Calculated properties

We ran DFT (r2SCAN) on a silver interstitial in B-Nb$_{2}$O$_{5}$ (space group C2/c) (remark: this charge state isn't settled) and found that its Bader charge on Ag for defect charge state q = +3 is 1.24 e.